Simulation summary

At the HSE level, a Si dangling bond (backed by two Si and one Ge, a model of the Pb1 centre) with Sb in place of the Si near the interface of SiO2 on Si0.75Ge0.25(001) strained to Si (1.0 Å into the Si0.75Ge0.25 from interface 1) (remark: one site in one model; not checked against measurements) shows a passivation reaction energy (negative if exothermic) exchanging atoms with rhombohedral Sb and Si (Fermi level at mid-gap of Si0.75Ge0.25) of -0.74 eV.